Simulation summary

Within DD-PBE0 on r2SCAN geometries, an extra Co atom in amorphous Si2N2O (charge +1, mean over cells) (remark: not checked against measurements; a learned potential made the glass; the guest binds to a flaw of the glass in some cells) is found to have a migration barrier over 10 Å from the lowest-energy site of 1.59 eV.